α-Hf, r2SCAN-optimized geometry by PBEsol + Boltzmann transport with a constant mean free path (remark: the same calculation in r2SCAN missed its lab check) -> ordinary low-field Hall coefficient RH for B ∥ a at 295 K (negative for electrons) -2.23 ×10⁻¹⁰ m³/C, initial slope dρ_H/dB of the ordinary Hall resistivity at 295 K for B ∥ c (negative if electron-like) 0.503 ×10⁻¹⁰ m³/C, ordinary Hall coefficient R0 in the weak-field limit at 295 K, averaged over directions (negative for electron-like carriers) -1.32 ×10⁻¹⁰ m³/C
gas-phase reaction MnCp2 + NH3 → MnCp(NH2) + CpH by PBE0-D3(BJ) (remark: not checked against measurements; the saddle lies below the separated products; a ground state's spin is unsure; the barrier from the reactants' complex may be much higher) -> enthalpy of activation at 298 K (one step, relative to separated reactants) 56.3 kJ mol⁻¹, S(TS) − ΣS(separated reactants) at 298 K and 1 bar, one step -163 J/(mol K)
gas-phase reaction GaBr3 + H2S → GaBr2(SH) + HBr by PBE0-D3(BJ) (remark: not checked against measurements; the saddle lies below the separated products; the barrier from the reactants' complex may be much higher) -> enthalpy of activation at 298 K (one step, relative to separated reactants) 8.2 kJ mol⁻¹, S(TS) − ΣS(separated reactants) at 298 K and 1 bar, one step -144 J/(mol K)
bare Ru(0001), reaction Ru(tmm)(CO)3 → C7H5O3Ru* + H* (by C-H scission; Ru(tmm)(CO)3 = tricarbonyl(trimethylenemethane)ruthenium) at a full inhibitor layer of ethanethiol (bound by EtSH → C2H5S* + ½ H2; 6.3 per nm²), 1.57 nm² cell by optB88-vdW//r2SCAN+rVV10 (remark: not checked against measurements; a higher saddle may lie on the way; the inhibitors move aside, over an unknown barrier) -> transition-state energy relative to the separated reactants 2.64 eV, reaction barrier from the adsorbed state 3.09 eV, ΔETS, inhibited minus uninhibited surface, each at its best site 5.36 eV
ZrO2 in the antipolar Pbca structure, dual-substituted on the cation sublattice with 12.5% La and 12.5% Ta, relaxed lattice parameters and positions (zero stress), one Zr24La4Ta4O64 SQS, no configurational averaging by HSE06 on r2SCAN+rVV10 geometries (remark: not checked against measurements; the polar phase is strongly distorted) -> relative energy with respect to the ferroelectric Pca2_1 phase 19.0 meV per formula unit
gaseous HfI4, at 10 Pa with 100 Pa N2 as the bath gas by unimolecular rate theory on CCSD(T)//PBE0-D3(BJ) (remark: the same calculation in ωB97M-V missed its lab check on main-group rates) -> log10 of the upper limit to the total single-step unimolecular decomposition rate in s⁻¹ at 100 °C -32.7, log10 of the upper limit to the total single-step unimolecular decomposition rate in s⁻¹ at 200 °C -22.4, log10 of the upper limit to the total single-step unimolecular decomposition rate in s⁻¹ at 300 °C -15.9, log10 of the upper limit to the total single-step unimolecular decomposition rate in s⁻¹ at 400 °C -11.5
wurtzite AlN with Ca on 16.7% of the cation sites and Hf on 16.7% of the cation sites, (0001) film at -1% biaxial strain, one quasi-random Al32Ca8Hf8N48 cell by PBEsol (remark: not checked against measurements) -> piezoelectrically stiffened longitudinal sound velocity along the c axis 7.25 km/s
gaseous Rh(C5Me5)(CO), name: carbonyl(pentamethylcyclopentadienyl)rhodium by ωB97M-V//ωB97X-D3(BJ) (remark: a ground state's spin is unsure) -> electronic energy of the triplet state with respect to the singlet state 0.11 eV
w-AlN:Sc with Sc at 37.5% of cation sites, stress-free, single Al30Sc18N48 special quasirandom structure, lowest-barrier path found without constraints for polarization reversal in 48 formula units by PBEsol (remark: not checked against measurements; its saddle is one of uniform reversal) -> switching barrier Eb 30.8 meV per formula unit
amorphous InGaZnO4 (cooled at 3 K/ps), O atom (bonded to 2 Ga and 1 Zn; 3.11 Å from the defect) at an O vacancy (charge 0; the missing O was bonded to 1 Ga and 3 Zn; nearest metals Ga at 1.6 Å, Zn at 1.8 Å, Zn at 1.8 Å, Zn at 3.1 Å and Ga at 3.4 Å) by r2SCAN (remark: such values missed their lab check; a learned potential made the glass; the sign means little, as η is near 1) -> NQCC C_Q for ¹⁷O 5.18 MHz, electric-field-gradient (EFG) asymmetry η 0.90
clean Si(001)-(2×1) under +1.5% biaxial strain, reaction Al (second layer) + Si (top layer) → Al (top layer) + Si (second layer) (direct exchange between the top two layers; the two bonded atoms swap places directly, with no adatom or vacancy to help), 2.44 nm² surface cell by RPBE//r2SCAN+rVV10 (remark: not checked against measurements; a bare dimer is flat rather than buckled in some state; on this stretched face a flat dimer may be lower) -> energy of reaction -0.36 eV, reaction energy for forming the product at the most favourable site found -0.51 eV
the aqueous cleavage of the Si-F bond of Si(OSiH3)3-F (a cluster model of fluorinated SiO2) by water (helped by NH3), 3 further explicit waters, etchant at 1 mol/L, associative path by PBE0-D3(BJ)/SMD//B3LYP-D4 (remark: this method missed its lab check) -> Δ‡G at 25 °C (greatest increase from the reactants or any preceding local minimum) 51.9 kJ mol⁻¹, log10 of the per-bond transition state theory rate in s⁻¹ at 25 °C in 1 M etchant 3.7